Formula, Symmetry, Case, Theory, Result
ZnCd3S4 (zinc cadmium sulfide), P-43m, -, DFT (PBEsol), Poisson's ratio (Voigt–Reuss–Hill average) 0.357; longitudinal sound speed in the polycrystalline material 4.447 km/s; vt (polycrystal) 2.099 km/s; Debye temperature from elastic wave velocities 246.2 K
SnGeSeTe, -, "sheet, -1.6% uniaxial strain along a shortest lattice vector", HSE06@PBE, calculated smallest direct gap 1.075 eV
SnSi4C3Ge2, R3m, -, DFT-LDA, E_f 0.3 eV/atom
CdMn3S4 (cadmium manganese sulfide), P-3m1, at 1.5 GPa, DFT (PBE), mean atomic volume 17 Å³/atom
BaEuV2O6, P4/mmm, -, PET-OMat-S (machine-learned potential), mean atomic volume 12 Å³/atom
Ag5AsBr2, R-3m, at 1 GPa, DFT (PBEsol), lattice constant a 4.308 angstrom; c lattice constant 32.51 angstrom; crystal density 7.380 g/cm³; ⟨dNN⟩ 2.685 angstrom; minimum first-shell coordination distance d_min of Br 2.872 angstrom; first-shell Br bond distance (max.) 3.172 angstrom
Al2GaP2As, P3m1, +1.5% biaxial strain in the (10-10) plane, PET-OMAD-S (machine-learned potential), energy difference ΔE with respect to the unstrained lattice 4.291 meV atom⁻¹; half-trace of the in-plane stress tensor (compression negative) 2.155 GPa
Zr2MoRu3Si3 (zirconium molybdenum ruthenium silicide), Amm2, -, DFT (PBE), mean density of states in a window of roughly ±0.2 eV centred on EF 0.575 states/eV per atom